DFT results

1. K2Cu3O4 [C2/m]: r2SCAN+U cell volume per atom 12.6 A^3/atom
2. Ac2O2Se [P63/mmc]: r2SCAN+rVV10 cell volume per atom 22.9 A^3/atom
3. CoGaTaS5 [R3m]: r2SCAN+rVV10 cell volume per atom 18.3 A^3/atom
4. CaMn4C4 [I4/m]: r2SCAN cell volume per atom 10.7 A^3/atom